{"formula": "Ge3 O4", "sg": "No. 135", "xc": "r2SCAN meta-GGA", "average self-force constant of Ge [N/m]": 260, "average self-force constant of O [N/m]": 215}
{"formula": "K2Cr2O7", "sg": "C2/c", "xc": "r2SCAN meta-GGA", "average self-force constant of K [N/m]": 35, "average self-force constant of Cr [N/m]": 994, "average self-force constant of O [N/m]": 279}
{"formula": "La2FeSbO7", "sg": "Imma", "xc": "r²SCAN+U", "average self-force constant of La [N/m]": 212, "average self-force constant of Fe [N/m]": 180, "average self-force constant of Sb [N/m]": 539, "average self-force constant of O [N/m]": 177}
{"formula": "Ag2 Ge1 Hg1 S3 Se1", "sg": "No. 8", "xc": "r2SCAN meta-GGA", "average self-force constant of Ag [N/m]": 47, "average self-force constant of Hg [N/m]": 58, "average self-force constant of Ge [N/m]": 220, "average self-force constant of Se [N/m]": 117, "average self-force constant of S [N/m]": 128}
{"formula": "Ca1 O2 Tl2", "sg": "No. 166", "xc": "r²SCAN+rVV10", "average self-force constant of Tl [N/m]": 65, "average self-force constant of Ca [N/m]": 139, "average self-force constant of O [N/m]": 92}
{"formula": "Ba3 Co1 O9 Sn2", "sg": "No. 164", "xc": "r²SCAN+U", "average self-force constant of Ba [N/m]": 114, "average self-force constant of Co [N/m]": 192, "average self-force constant of Sn [N/m]": 377, "average self-force constant of O [N/m]": 146}
{"formula": "MgGaON", "sg": "Pca21", "xc": "r2SCAN meta-GGA", "average self-force constant of Mg [N/m]": 202, "average self-force constant of Ga [N/m]": 311, "average self-force constant of O [N/m]": 204, "average self-force constant of N [N/m]": 306}
{"formula": "Al5 Sb3 Te3", "sg": "No. 25", "xc": "r²SCAN+rVV10", "average self-force constant of Al [N/m]": 135, "average self-force constant of Sb [N/m]": 152, "average self-force constant of Te [N/m]": 104}
{"formula": "HfAuAl", "sg": "F-43m", "xc": "r2SCAN meta-GGA", "average self-force constant of Hf [N/m]": 203, "average self-force constant of Au [N/m]": 186, "average self-force constant of Al [N/m]": 115}
{"formula": "strontium orthogermanate", "sg": "No. 33", "xc": "r2SCAN meta-GGA", "average self-force constant of Sr [N/m]": 115, "average self-force constant of Ge [N/m]": 599, "average self-force constant of O [N/m]": 205}
{"formula": "Hf1 O6 Sn1 Ti1", "sg": "No. 102", "xc": "r2SCAN meta-GGA", "average self-force constant of Hf [N/m]": 336, "average self-force constant of Ti [N/m]": 293, "average self-force constant of Sn [N/m]": 401, "average self-force constant of O [N/m]": 216}
{"formula": "Fe2 La3 O10", "sg": "No. 12", "xc": "r²SCAN+U", "average self-force constant of La [N/m]": 133, "average self-force constant of Fe [N/m]": 365, "average self-force constant of O [N/m]": 159}
{"formula": "Ba1 F5 Y1", "sg": "No. 15", "xc": "r2SCAN meta-GGA", "average self-force constant of Ba [N/m]": 113, "average self-force constant of Y [N/m]": 262, "average self-force constant of F [N/m]": 88}
{"formula": "Mg1 O10 V4", "sg": "No. 38", "xc": "r²SCAN+U", "average self-force constant of Mg [N/m]": 154, "average self-force constant of V [N/m]": 613, "average self-force constant of O [N/m]": 261}
{"formula": "G-phase Mg6Ni16Si7", "xc": "r2SCAN meta-GGA", "average self-force constant of Mg [N/m]": 94, "average self-force constant of Ni [N/m]": 153, "average self-force constant of Si [N/m]": 182}
{"formula": "Al2 C3 Hf5", "sg": "No. 166", "xc": "r2SCAN meta-GGA", "average self-force constant of Hf [N/m]": 268, "average self-force constant of Al [N/m]": 78, "average self-force constant of C [N/m]": 245}
{"formula": "Ca1 Rh2 Y1 Zn1", "sg": "No. 44", "xc": "r2SCAN meta-GGA", "average self-force constant of Ca [N/m]": 83, "average self-force constant of Y [N/m]": 80, "average self-force constant of Rh [N/m]": 86, "average self-force constant of Zn [N/m]": 99}
{"formula": "SnS", "sg": "P-1", "xc": "r²SCAN+rVV10", "average self-force constant of Sn [N/m]": 77, "average self-force constant of S [N/m]": 81}
{"formula": "In2 S3 Te1 Zn1", "sg": "No. 10", "xc": "r²SCAN+rVV10", "average self-force constant of Zn [N/m]": 99, "average self-force constant of In [N/m]": 132, "average self-force constant of Te [N/m]": 123, "average self-force constant of S [N/m]": 122}
{"formula": "N2 Sr6 Te3", "sg": "No. 167", "xc": "r²SCAN+rVV10", "average self-force constant of Sr [N/m]": 84, "average self-force constant of N [N/m]": 102, "average self-force constant of Te [N/m]": 63}
{"formula": "Co1 Mg1 O4 Pd1", "sg": "No. 74", "xc": "r²SCAN+U", "average self-force constant of Mg [N/m]": 173, "average self-force constant of Co [N/m]": 198, "average self-force constant of Pd [N/m]": 595, "average self-force constant of O [N/m]": 211}
{"formula": "monoclinic Cu2SiS3", "sg": "Cc", "xc": "r2SCAN meta-GGA", "average self-force constant of Cu [N/m]": 71, "average self-force constant of Si [N/m]": 253, "average self-force constant of S [N/m]": 176}
{"formula": "CsNaHfO3", "sg": "Cmcm", "xc": "r2SCAN meta-GGA", "average self-force constant of Cs [N/m]": 47, "average self-force constant of Na [N/m]": 50, "average self-force constant of Hf [N/m]": 494, "average self-force constant of O [N/m]": 180}
{"formula": "Ca2 Ga1 Mo1 O6", "sg": "No. 14", "xc": "r²SCAN+U", "average self-force constant of Ca [N/m]": 123, "average self-force constant of Ga [N/m]": 250, "average self-force constant of Mo [N/m]": 517, "average self-force constant of O [N/m]": 195}
{"formula": "Zn2MnO4", "sg": "P4322", "xc": "r²SCAN+U", "average self-force constant of Zn [N/m]": 159, "average self-force constant of Mn [N/m]": 457, "average self-force constant of O [N/m]": 220}
{"formula": "Gd2S3-type Sc2O3", "sg": "Pnma", "xc": "r2SCAN meta-GGA", "average self-force constant of Sc [N/m]": 247, "average self-force constant of O [N/m]": 192}
{"formula": "Mg3Ga2Se6", "sg": "R3", "xc": "r²SCAN+rVV10", "average self-force constant of Mg [N/m]": 106, "average self-force constant of Ga [N/m]": 148, "average self-force constant of Se [N/m]": 123}
{"formula": "Al2 Ga4 O9", "sg": "No. 165", "xc": "r2SCAN meta-GGA", "average self-force constant of Ga [N/m]": 296, "average self-force constant of Al [N/m]": 311, "average self-force constant of O [N/m]": 263}
{"formula": "Cs3NiF7", "sg": "P4/mbm", "xc": "r²SCAN+U", "average self-force constant of Cs [N/m]": 35, "average self-force constant of Ni [N/m]": 764, "average self-force constant of F [N/m]": 127}
{"formula": "yttrium orthoscandate", "sg": "No. 148", "xc": "r2SCAN meta-GGA", "average self-force constant of Y [N/m]": 249, "average self-force constant of Sc [N/m]": 245, "average self-force constant of O [N/m]": 170}
{"formula": "Pd2 Si2 Sr1", "sg": "No. 139", "xc": "r2SCAN meta-GGA", "average self-force constant of Sr [N/m]": 92, "average self-force constant of Pd [N/m]": 91, "average self-force constant of Si [N/m]": 113}
{"formula": "dibarium germanate", "sg": "No. 62", "xc": "r2SCAN meta-GGA", "average self-force constant of Ba [N/m]": 98, "average self-force constant of Ge [N/m]": 558, "average self-force constant of O [N/m]": 183}